| formula | space group | system | functional | remark | computed band gap Eg [eV] | observed |
|---|---|---|---|---|---|---|
| Mo4GaPbC2 | P-6m2 | keeping the Mo4GaGeC2 lattice | r2SCAN | - | 0.00 | - |
| Cu4SiGeTe6 | Cm | - | HSE06 | - | 0.00 | - |
| BaLaPSe | R3m | keeping the SrLaPSe lattice | HSE06 | - | 1.30 | - |
| PtFe15 | Pm-3m | -1% strain applied along the [001] axis | r2SCAN | - | 0.00 | - |
| K2AgAuSe2 | C2/m | keeping the K2AgAuS2 lattice | r2SCAN+D3(BJ) | - | 2.28 | - |
| Co5Al | P-62m | at 8 GPa | PBEsol+DMFT | - | 0.00 | - |
| CsCl-type RhAl | - | - | AM05 | - | 0.00 | - |
| C6H6BrN | P21/m | under 1.5 GPa | r2SCAN+D3(BJ) | - | 3.86 | - |
| Ag2CaI4 | C2/m | - | HSE06 | - | 3.33 | - |
| InMgSb | R3m | -3.6% isotropic strain within the (0001) plane | rMS-RPBEl | - | 0.00 | - |
| willemite-II Si3N4 | I-43d | - | PBE0@PBE | - | 6.24 | Si3N4 (amorphous): band gap = 5.0 eV (stoichiometric) |
| ordered Mg0.25Cd0.25Zn0.25Hg0.25Te | Pmm2 | - | DD-RSH-CAM | - | 1.63 | - |
| BaCuSeO6 | P312 | keeping the BaCuTeO6 lattice | GAM | - | 0.00 | - |
| Sc2SbSe | R-3m | -1.2% biaxial strain in the (11-20) plane | HSE06 | - | 0.00 | - |
| HfTi2S6 | C2/m | - | LMBJ | - | 0.80 | - |
| Mn3SnN | Cmcm | - | HSE06 | doubtful: it relaxed to a cell whose proportions differ from the given one's by over 8% | 0.00 | - |